## Σ57 (445)[1-10] symmetric tilt grain boundary in CsCl-type IrAl
GGA-PBEsol results
remark: not checked against measurements
W_sep (work of separation): 3.57 J/m²